DFT results

r²SCAN predicts that MgAu14Ge in Amm2 has an avg. Bader vol. (Mg) of 5.6 Å3, an avg. Bader vol. (Au) of 18.5 Å3 and an avg. Bader vol. (Ge) of 16.5 Å3.

r²SCAN predicts that Ba6RhIn2 in P21/c, no. 14 has an avg. Bader vol. (Ba) of 39.5 Å3, an avg. Bader vol. (Rh) of 37.4 Å3 and an avg. Bader vol. (In) of 69.2 Å3.

r²SCAN gives Sc4NiRh in C2/c, no. 15 an avg. Bader vol. (Sc) of 13.9 Å3, an avg. Bader vol. (Ni) of 26.1 Å3 and an avg. Bader vol. (Rh) of 37.5 Å3.

r2SCAN+rVV10 gives Ca2BrCl3 in R-3m, no. 166 an avg. Bader vol. (Ca) of 13.4 Å3, an avg. Bader vol. (Br) of 40.0 Å3 and an avg. Bader vol. (Cl) of 34.4 Å3.

r²SCAN predicts that Zr3Fe in Immm, no. 71 has an avg. Bader vol. (Zr) of 19.3 Å3 and an avg. Bader vol. (Fe) of 22.1 Å3.

r²SCAN predicts that Ti4TaCo5 in P4/mmm has an avg. Bader vol. (Ti) of 9.9 Å3, an avg. Bader vol. (Ta) of 14.8 Å3 and an avg. Bader vol. (Co) of 16.3 Å3.

r²SCAN gives Sr9Tl4H in I4/m an avg. Bader vol. (Sr) of 25.4 Å3, an avg. Bader vol. (Tl) of 65.2 Å3 and an avg. Bader vol. (H) of 16.4 Å3.

r2SCAN+rVV10 gives CsYI4 in C2/c an avg. Bader vol. (Cs) of 40.3 Å3, an avg. Bader vol. (Y) of 15.9 Å3 and an avg. Bader vol. (I) of 53.9 Å3.

r²SCAN predicts that W2Mo5 in C2/m, no. 12 has an avg. Bader vol. (W) of 16.7 Å3 and an avg. Bader vol. (Mo) of 15.3 Å3.

r²SCAN predicts that La3Zn11 in Immm, no. 71 has an avg. Bader vol. (La) of 22.5 Å3 and an avg. Bader vol. (Zn) of 18.4 Å3.

r²SCAN gives RbPO2F2 in Pnma, no. 62 an avg. Bader vol. (Rb) of 26.3 Å3, an avg. Bader vol. (P) of 3.0 Å3, an avg. Bader vol. (O) of 19.3 Å3 and an avg. Bader vol. (F) of 16.3 Å3.

r2SCAN+U gives LiAgPuBr6 in P-31c, no. 163 an avg. Bader vol. (Li) of 4.0 Å3, an avg. Bader vol. (Ag) of 20.5 Å3, an avg. Bader vol. (Pu) of 19.3 Å3 and an avg. Bader vol. (Br) of 36.7 Å3.

r²SCAN predicts that ZrNiAl3 in P21/m has an avg. Bader vol. (Zr) of 16.9 Å3, an avg. Bader vol. (Ni) of 26.3 Å3 and an avg. Bader vol. (Al) of 12.0 Å3.

r²SCAN gives SrMgCu in C2/m, no. 12 an avg. Bader vol. (Sr) of 23.4 Å3, an avg. Bader vol. (Mg) of 25.3 Å3 and an avg. Bader vol. (Cu) of 32.7 Å3.

r²SCAN predicts that LiBaAlF6 in P21/c, no. 14 has an avg. Bader vol. (Li) of 3.0 Å3, an avg. Bader vol. (Ba) of 23.4 Å3, an avg. Bader vol. (Al) of 3.0 Å3 and an avg. Bader vol. (F) of 14.3 Å3.

r2SCAN+rVV10 predicts that CdTe in I4/m, no. 87 has an avg. Bader vol. (Cd) of 25.4 Å3 and an avg. Bader vol. (Te) of 46.6 Å3.

r²SCAN predicts that Mg2Pd5Si in Pbam, no. 55 has an avg. Bader vol. (Mg) of 5.2 Å3, an avg. Bader vol. (Pd) of 18.9 Å3 and an avg. Bader vol. (Si) of 12.0 Å3.

r²SCAN gives Mn3Al in I4/mmm an avg. Bader vol. (Mn) of 14.2 Å3 and an avg. Bader vol. (Al) of 11.0 Å3.

r2SCAN+rVV10 gives NbP4S10Cl5 in P-1, no. 2 an avg. Bader vol. (Nb) of 11.0 Å3, an avg. Bader vol. (P) of 10.4 Å3, an avg. Bader vol. (S) of 29.8 Å3 and an avg. Bader vol. (Cl) of 29.0 Å3.

r2SCAN+rVV10 predicts that Ba8RhZn2 in C2/m has an avg. Bader vol. (Ba) of 51.8 Å3, an avg. Bader vol. (Rh) of 39.5 Å3 and an avg. Bader vol. (Zn) of 45.4 Å3.

r²SCAN predicts that LaMgNi in Pmma, no. 51 has an avg. Bader vol. (La) of 25.5 Å3, an avg. Bader vol. (Mg) of 12.2 Å3 and an avg. Bader vol. (Ni) of 30.0 Å3.

r2SCAN+U gives Li6Ce4F19 in I23, no. 197 an avg. Bader vol. (Li) of 2.9 Å3, an avg. Bader vol. (Ce) of 15.5 Å3 and an avg. Bader vol. (F) of 12.7 Å3.

r²SCAN predicts that Sr3Al2Ge4 in C2/m, no. 12 has an avg. Bader vol. (Sr) of 20.4 Å3, an avg. Bader vol. (Al) of 16.0 Å3 and an avg. Bader vol. (Ge) of 33.7 Å3.

r2SCAN+rVV10 gives cubic CsPbCl3 in Pm-3m, no. 221 an avg. Bader vol. (Cs) of 43.7 Å3, an avg. Bader vol. (Pb) of 22.7 Å3 and an avg. Bader vol. (Cl) of 36.5 Å3.